Calculated properties

With r²SCAN, we obtain for an In atom (bonded to 6 O; to 5 O without the defect; 3.18 Å from the defect) at interstitial H (charge -1; as H on metal; nearest metals In at 1.9 Å, In at 1.9 Å, In at 2.4 Å, In at 3.1 Å and In at 3.2 Å) in amorphous In-Ga oxide (In:Ga = 3:1) (remark: not checked against measurements; a learned potential made the glass; usually not the lowest form at this charge; without the cell's charged background, about 0.2 eV higher per unit of positive charge; with the core hole its sign may differ) an initial-state In 1s binding energy relative to the average for indium in the defect-free film of 0.02 eV and a ΔE$_{B}$(In 1s, initial state) with respect to the same site in the defect-free cell of -0.27 eV.
Calculations on Ga_As near the HfO$_{2}$/GaAs(110) interface (3.1 Å into the GaAs from interface 1, the upper (110) face of GaAs against HfO2, at a site bonded to 4 Ga) with TASK (remark: one site in one model; the same calculation in HSE06 missed its lab check) yield an effective correlation energy U (negative for negative-U behavior), charge state 0 of 0.61 eV and an effective correlation energy U (negative for negative-U behavior), charge state -1 of -0.06 eV.
Calculations on the Va$_{\mathrm{O}}$–Ca$_{\mathrm{Zr}}$ pair in baddeleyite (zirconia) (charge +1, spin 1/2, on the O site with 3 Zr at a mean 2.09 Å, about C1 symmetry, nucleus: Zr with 7 O at 2.03 to 2.27 Å, 2.15 Å from the atom with the most spin) with PBEsol on HSE06 geometries (remark: this charge is never the stable one; the isotropic part lacks core polarization) yield a ⁹¹Zr dipolar hyperfine term T (A∥ = a$_{iso}$ + 2T) of 0.09 MHz.
Calculations on the reaction of SiHClI$_{2}$ with HI to form SiHI$_{3}$ and HCl in the gas phase with CCSD(T)//ωB97X-D3(BJ) yield a ΔH$_{r}$(T = 298 K) of 10.8 kJ mol⁻¹.
With ωB97M-V/SMD//B3LYP-D4, we obtain for the Si-N bond-breaking reaction in wet etching of silicon nitride by aqueous H$_{3}$PO$_{4}$ plus H$_{3}$O⁺ (cluster model Si(NH$_{2}$)$_{2}$(OH)-NHSiH$_{3}$) (3 further explicit waters, etchant at 1 mol/L, its parts already together, associative path) (remark: this method missed its lab check) a G(reactant complex) − G(separated reactants) at 25 °C of -20.8 kJ mol⁻¹, a G$_{rel}$ of the 1st TS (forming Si–O bond, 25 °C, zero at separated reactants) of -19.8 kJ mol⁻¹, a Gibbs energy ΔG of transition state 2 (transfer of hydrogen) relative to the infinitely separated reactants at 25 °C of -35.9 kJ mol⁻¹, a ΔG of the second intermediate vs. separated reactants (adduct, 25 °C) of -59.4 kJ mol⁻¹ and a relative Gibbs energy of the third transition state (hydrogen transfer, 25 °C, separated reactants = 0) of -44.0 kJ mol⁻¹.
Calculations on AlAs (F-43m) with Ge on 3.12% of the As sites (6.8×10²⁰ cm⁻³) (periodic array of neutral dopants, at the undoped r2SCAN lattice, no spin-orbit coupling) with LAK on r2SCAN geometries (remark: the same calculation in HSE06 missed its lab check) yield a calculated energy gap change of the dopant-free host with an equal number of holes in a homogeneous neutralizing background of 0.021 eV, an optical effective mass of the undoped host with the same number of holes in a jellium background of 0.571 m_e and an unscreened plasma energy of the undoped host at the same hole concentration with a jellium background of 1.28 eV.
Calculations on the reaction Co(Me-amd)2* → Co(CH3NC(CH3)NCH2)(Me-amd)* + H* on Co/Si-terminated CoSi(100) precovered with 20.5 Co per nm² (1.56 nm² cell, Me-amd: N,N'-dimethylacetamidinate) with rev-vdW-DF2 (remark: this method missed its lab check on clean surfaces' barriers) yield an activation energy from the adsorbed reactant of 0.78 eV and an apparent activation barrier, referenced to the gas-phase reactant of -4.63 eV.
With r2SCAN + T-matrix and Boltzmann transport, we obtain for a Mg$_{\mathrm{i}}$ center in monoclinic hafnium oxide (P2$_{1}$/c) (charge +2, no free-carrier scattering, 1e20 defects/cm³, 300 K, relaxation-time approximation) (remark: this method missed its lab check on dopants that give free carriers; the defect's scattering is probably a little low; the host's anharmonic force constants fit less well than usual) a frequency at which the cumulative κ$_{L}$ reaches 50% of its total of 2.1 THz and a phonon mean free path at 50% cumulative thermal conductivity of 41 nm.
With LAK on r2SCAN geometries, we obtain for an In atom (bonded to 5 O at 2.12 to 2.21 Å) in amorphous InGaO_x (In/Ga = 1/2) (defect-free, quenched sample 8) (remark: such values missed their lab check, which had only other elements; a learned potential made the glass) an indium-115 quadrupolar coupling C_Q of -170 MHz.
With r²SCAN, we obtain for an O atom (neighbours Ga at 1.84 Å (which has 4 O), Ga at 1.88 Å (5 O), Zn at 2.02 Å (5 O), Zn at 2.25 Å (5 O)) in amorphous indium gallium zinc oxide with an atomic ratio of In:Ga:Zn = 1:1:4 (defect-free, quenched sample 6) (remark: not checked against measurements; a learned potential made the glass) an initial-state O 1s binding energy relative to the average for oxygen in the defect-free film of -0.07 eV.
Calculations on adsorption of MoO$_{2}$Cl$_{2}$ on GaAs(100)-(2×2) with As–As dimers, each bonded to one H (coverage 0.78 per nm², intact) with ωB97M-V//r2SCAN+rVV10 (remark: not checked against measurements) yield an E$_{slab}$+ads − E$_{slab}$ − E$_{ads}$,free of -0.88 eV.
With LDA, we obtain for an SnS-type monolayer of SnSiTe$_{2}$ (Si and Te above, Sn and Te below) (in a form with no polar shift, on the polar form's lattice) (remark: not checked against measurements) an energy measured from that of the polar phase of 63.47 meV per 4-atom cell.